Calculated properties

## TiTaRu2 (space group P4/mmm), (110) surface, 4.3 Å film
DFT (PBE) results
average DOS within approximately ±0.2 eV of the Fermi level: 0.782 states/eV per atom